Simulation summary

formula & symmetry & functional & result \\
\hline
thallium tantalum oxide (TlTaO$_4$) & P2/c & r²SCAN & NN Ta–O separation 1.89 Å; NN Tl–O separation 2.21 Å \\
lithium silver copper fluoride (LiAgCuF$_6$) & C2/c & r²SCAN & NN Cu–F separation 1.86 Å; NN Li–F separation 1.93 Å; NN Ag–F separation 2.10 Å \\